1. Aurivillius-phase SrBi2Ta2O9 (Cmc21), interstitial H: DD-RSH-CAM d_NN(H–O) at q = +1 0.95 Å, d_NN(H–Ta) at q = -1 1.83 Å
2. B-Nb₂O₅ (C2/c), Hᵢ defect: DD-RSH-CAM d_NN(H–O) at q = +1 0.96 Å, d_NN(H–O) at q = 0 0.96 Å, d_NN(H–O) at q = -1 0.96 Å
3. B-Ta₂O₅, Hᵢ defect: DD-RSH-CAM d_NN(H–O) at q = +1 0.96 Å, d_NN(H–O) at q = 0 0.96 Å, d_NN(H–Ta) at q = -1 1.84 Å
4. bixbyite In₂O₃ (Ia-3), Hᵢ defect: DD-RSH-CAM d_NN(H–O) at q = +1 0.98 Å
5. rutile (TiO₂), Hᵢ defect: HSE06 hybrid DFT d_NN(H–O) at q = +1 0.97 Å, d_NN(H–O) at q = 0 0.97 Å
6. monoclinic ZrO₂, Hᵢ defect: DD-RSH-CAM d_NN(H–O) at q = +1 0.96 Å, d_NN(H–Zr) at q = -1 2.00 Å
7. ceria (CeO2) (Fm-3m), H on O's site: HSE06 hybrid DFT (remark: this charge state isn't settled) d_NN(H–O) at q = +3 0.97 Å, off-center displacement of H (charge state +3) 1.95 Å, d_NN(H–Ce) at q = +1 2.43 Å, off-center displacement of H (charge state +1) 0.00 Å, d_NN(H–Ce) at q = 0 2.41 Å, off-center displacement of H (charge state 0) 0.08 Å
8. alpha-Al₂O₃, Hᵢ defect: DD-RSH-CAM d_NN(H–O) at q = +1 0.97 Å, d_NN(H–Al) at q = -1 1.66 Å
9. rhombohedral perovskite AlLaO₃, Hᵢ defect: DD-RSH-CAM (remark: this charge state isn't settled) d_NN(H–O) at q = +1 0.96 Å, d_NN(H–La) at q = -1 1.96 Å
10. Al₂MgO₄ spinel (Fd-3m), Hᵢ defect: HSE06 hybrid DFT d_NN(H–O) at q = +1 0.98 Å, d_NN(H–Mg) at q = -1 1.64 Å
11. ferroelectric NbLiO₃ (R3c), Hᵢ defect: DD-RSH-CAM d_NN(H–O) at q = +1 0.97 Å, d_NN(H–O) at q = 0 0.96 Å, d_NN(H–Nb) at q = -1 1.68 Å
12. wurtzite ZnO (P6₃mc), Hᵢ defect: r2SCAN meta-GGA d_NN(H–O) at q = +1 0.97 Å
13. rutile SnO₂, Hᵢ defect: HSE06 hybrid DFT d_NN(H–O) at q = +1 0.98 Å